Within r²SCAN, double perovskite YbSr$_{2}$SbO$_{6}$ is found to have an unsigned on-site spin magnetic moment (Yb, w/ SOC) of 0.86 Bohr magnetons and a total m$_{s}$ (with SOC) of 0.91 μB per formula unit.
Na$_{2}$PmHoSe$_{4}$ (sodium promethium holmium selenide) (P2/m) was studied in r²SCAN+rVV10, where its electron effective mass along the b axis equals 0.45 m_0, its conduction-band effective mass at 3° from the a axis equals 0.48 m_0 and its m$_{e}$* at 3° from the ab-plane normal equals 0.70 m_0.
Within r²SCAN, Sr$_{8}$Sn$_{2}$Ge (strontium tin germanide) (C2/m) is found to have a volume magnetization μ$_{0M}$ of 0.10 T and a spin polarization at E$_{F}$ of 70 %.
Hf$_{2}$Pt$_{9}$Sb (hafnium platinum antimonide) (P4/mmm) was studied in r²SCAN, where its partial DOS of Hf 5d states at E$_{F}$ per eV and Hf atom equals 0.16, its partial DOS of Pt 5d states at E$_{F}$ per eV and Pt atom equals 0.21, its partial DOS of Sb 5s states at E$_{F}$ per eV and Sb atom equals 0.040 and its partial DOS of Sb 5p states at E$_{F}$ per eV and Sb atom equals 0.85.